[DFT-r2SCAN] cubic CaF₂, As_F center: distance of the As atom from the lattice site, charge +4 = 2.12 angstrom